The ligand transfer F* + Al(NMe2)3 → NMe2* + AlF(NMe2)2, which hands NMe2 to a top Zn atom (originally bonded to 4 F and 1 O) on fluorinated wurtzite ZnO(10-10), with 11.9 F per nm² (1.34 nm² cell) was studied in r²SCAN+rVV10 (remark: the surface is metastable, as it has a lower form), where its length of the newly formed N-Zn bond in the product equals 1.99 Å.